DFT results

At the PBEsol level, a lone Cu adatom on the Mn-alloyed Al(111) surface, with Mn in 25% of top-layer sites (remark: the added element's arrangement is assumed) shows a nearest Al neighbor distance in the transition-state geometry of the most favorable hop of 2.31 angstrom, a perpendicular height at the transition state for the most favourable hop, referenced to the clean surface's highest atom of 1.57 angstrom, a Bader charge at the transition state of the lowest-barrier hop of -0.94 e and an abs(ms) of the adatom from Hirshfeld partitioning, saddle point of the lowest-barrier hop of 0.01 Bohr magnetons.